DFT results

[LAK] Ge2COS in Cc: electron effective mass = 0.36 mₑ
[r2SCAN] VWSi4 in Cmmm: volume per atom = 13.0 Å3/atom
[PBEsol] CdNa2S2 in Ibam: reciprocal of the direction-averaged inverse hole effective mass = 0.624 mₑ, maximum zone-centre vibrational frequency of the computational cell = 289.2 1/cm
[LDA] ordered Ga0.6Al0.4P0.4As0.6 in Imm2, (100) slab, 6.0 Å thick film: calculated bandgap = 0.40 eV
[PBE] titanium dioxide-II, fluorine at the oxygen position (FO), 1 of 16 replaced: unit-cell edge length a = 4.595 Å, lattice parameter b = 5.584 Å, unit cell dimension c = 4.971 Å, ⟨d⟩ from the doped site to its 3 NNs = 2.139 Å, relative change in volume per atom = 1.252 %
[WC] Zr2CN in P4/mmm: density of states within about 0.4 eV of the Fermi energy = 0.256 states/eV per atom
[r2SCAN] manganese aluminate spinel in Fd-3m, neutral missing oxygen atom (VO), 28-atom host supercell: average displacement of first-nearest-neighbor atoms away from the defect site = -0.070 Å, maximum change in position of a host atom = 0.317 Å
[PBEsol] NaLiAl2Se4 in C2221, (010) surface, 9.6 Å film: surface energy σ = 0.94 J m⁻²
[PET-OMat-S (machine-learned potential)] SnZnMgO4 in Imma, bismuth at the tin position (BiSn), 1 of 4 replaced: energy of substitution = 2.73 eV
[r2SCAN] hexagonal zinc sulphide, (11-20) slab, 5.8 Å thick film: VBM depth below vacuum = 6.46 eV [experimental value: ZnS (phase not stated): ionisation energy 7.5 eV]
[r2SCAN] TiGeSi in C2/c, (001) slab, 8.7 Å thick film: work function = 3.78 eV
[PBEsol] Sn2Ge4TeSe5 in P1: volume per atom = 24.2 Å3/atom